DFT results

amorphous InGaZnO4 of low density (4.75 g/cm³), In atom (bonded to 5 O; to 6 O without the defect; 3.15 Å from the defect) at interstitial H (charge -1; as H on metal; nearest metals Zn at 1.7 Å, In at 1.8 Å, Zn at 2.9 Å, In at 3.2 Å and Ga at 3.3 Å)
functional: r2SCAN meta-GGA
remark: such values missed their lab check, which had only other elements; a learned potential made the glass; usually not the lowest form at this charge
¹¹⁵In nuclear quadrupole coupling constant (C_Q): -263 MHz
quadrupolar asymmetry: 0.56